Computed values

YScO3 (Pnma), -1% uniaxial strain along [001] | PET-OMAD-S (machine-learned potential) | strain energy E_s 0.793 meV/atom | uniaxial stress σ (positive in tension) -2.087 GPa
tetragonal Co3NiCu2 intermetallic (P4mm), +0.5% (001) biaxial strain | PET-OMat-S (machine-learned potential) | atomic volume 11 Å³/atom
orthorhombic ordered Hf2In0.5Al0.5 (Cmmm) | PET-MAD-S 1.6 (machine-learned potential) | atomic volume 21 Å³/atom
tetragonal HfFeAl5 intermetallic (P4/mmm) | MACE-MPA-0 (machine-learned potential) | atomic volume 16 Å³/atom
orthorhombic ordered AlP0.5As0.5 (Pmn21), +2.4% uniaxial deformation along [010], cell otherwise fixed | vdW-DF-cx | hole effective mass m_h* harmonically averaged over directions 0.378 m_0
trigonal Fe3Ir2Ni5 intermetallic (P3m1) | DFT (PBEsol) | ΔH_f 0.1 eV per atom
rhombohedral ordered Hg0.4Cd0.6Se (R3m) | HSE06 hybrid DFT | computed bandgap energy 0.6 eV
orthorhombic zirconium iridium silicide ZrIr2Si (Cmcm), -2.25% (010) biaxial strain | r2SCAN meta-GGA | unit-cell edge length a 3.643 angstrom | cell length b 9.867 angstrom | lattice constant c 6.758 angstrom | ρ 13.78 g/cm^3 | ⟨d_NN⟩ 2.504 angstrom | d_min(Zr–first shell) 2.776 angstrom
rhombohedral La1 Mg2 O6 Sb1 (R3) | HSE06 hybrid DFT (remark: doubtful) | hole effective mass m_h* harmonically averaged over directions 2.292 m_0
Co4Ga (I4/m), no spin | DFT (PBEsol) | unit-cell edge length a 5.501 angstrom | lattice constant c 3.478 angstrom | ρ 9.640 g/cm^3 | ⟨d_NN⟩ 2.391 angstrom
trigonal Hf2Ni3CuAl2 intermetallic (P3m1) | r2SCAN meta-GGA | atomic volume 14 Å³/atom
rhombohedral potassium bismuth tin oxide KBiSn2O6 (R3) | r2SCAN meta-GGA | ΔH_f -1.7 eV per atom